Computed values

| Compound | Space group | Method | Remark | Bulk modulus B [GPa] |
|---|---|---|---|---|
| Ba<sub>3</sub>SSe<sub>2</sub> | P-3m1 | PET-OMAD-S (machine-learned potential) | - | 40 |
| iron aluminum germanide (Fe<sub>3</sub>Al<sub>2</sub>Ge) | P-3m1 | DFT-PBEsol | - | 205 |
| intermetallic Ta<sub>2</sub>W<sub>7</sub> | P-3m1 | DFT-PBEsol | - | 299 |
| ordered LiBa<sub>0.5</sub>Sr<sub>0.5</sub>Sb | P-3m1 | SevenNet-l3i5 (machine-learned potential) | - | 33 |
| intermetallic ZnCuAl | Ama2 | PET-MAD-S 1.6 (machine-learned potential) | doubtful: it relaxed to a cell whose proportions differ from the given one's by over 8% | 102 |
| PbCdCuAgSe<sub>4</sub> | I-4 | DFT-PBEsol | - | 55 |
| ordered BeHgS<sub>0.5</sub>Te<sub>1.5</sub> | Pmm2 | PET-MAD-S 1.6 (machine-learned potential) | - | 51 |
| ScGeS | P4/nmm | DFT-PBEsol | - | 94 |
| ordered InAs<sub>0.75</sub>P<sub>0.25</sub> | Pm-3m | DFT (LDA) | - | 78 |
| scandium cadmium bismuth oxide (ScCd<sub>2</sub>BiO<sub>6</sub>) | R3 | SevenNet-0 (machine-learned potential) | - | 132 |
| Ca2Rh3Mg | R-3m | DFT-PBEsol | - | 101 |
| ordered In<sub>1.5</sub>Ga<sub>0.5</sub>NAs | Cm | GAM | - | 66 |
| intermetallic Ir<sub>5</sub>Cu | P4/mmm | SevenNet-l3i5 (machine-learned potential) | - | 304 |
| Be<sub>2</sub>Cd<sub>3</sub>Se<sub>2</sub>Te<sub>3</sub> | R3m | DFT-PBEsol | - | 50 |
| ordered Hf<sub>0.5</sub>Zr<sub>0.5</sub>S<sub>1.5</sub>Te<sub>0.5</sub> | Cm | rVV10 | - | 32 |
| barium zirconium tin oxide (Ba<sub>2</sub>ZrSnO<sub>6</sub>) | Fm-3m | PET-OMAD-S (machine-learned potential) | - | 152 |
| NbRu3Si4 | R3 | SevenNet-l3i5 (machine-learned potential) | - | 155 |
| Tl2PbI3Cl | Cm | SevenNet-0 (machine-learned potential) | doubtful: it relaxed to a cell whose proportions differ from the given one's by over 8% | 10 |
| In2GeS | I-42d | DFT (LDA) | - | 54 |
| cesium lithium rhodium chloride (Cs<sub>2</sub>LiRhCl<sub>6</sub>) | P-3m1 | DFT-PBEsol | - | 13 |
| BiIn<sub>2</sub>Pt<sub>4</sub>Ti<sub>4</sub>Sb | I-4 | PET-MAD-S 1.6+D3(BJ) (machine-learned potential) | - | 133 |
| IrPdO2 | R-3m | PET-OMAD-S (machine-learned potential) | - | 204 |
| CaMgZn2Al2 | P-3m1 | MACE-MPA-0 (machine-learned potential) | - | 47 |
| ZnCsSbBr<sub>6</sub> | P312 | PET-OMat-S (machine-learned potential) | - | 12 |
| scandium titanium nitride (ScTiN) | P-6m2 | DFT-HSE06 | - | 139 |
| AlPS<sub>4</sub> (aluminum thiophosphate) | I-4 | DFT-PBEsol | - | 24 |
| CsIF<sub>6</sub> (cesium hexafluoroiodate(V)) | R-3m | DFT-HSE06 | - | 7 |
| beryllium cadmium mercury selenide (BeCd<sub>2</sub>HgSe<sub>4</sub>) | Pmm2 | DFT-PBEsol | - | 55 |
| scandium platinum phosphide (ScPtP) | P-6m2 | PET-OMAD-S (machine-learned potential) | - | 127 |
| lanthanum bismuth antimonide (La<sub>2</sub>BiSb) | P4/mmm | DFT-HSE06 | - | 54 |
| SiC<sub>2</sub>O<sub>4</sub> | C2/c | rVV10 | - | 16 |
| strontium cadmium fluoride (SrCd<sub>2</sub>F<sub>6</sub>) | P-31m | WC | - | 68 |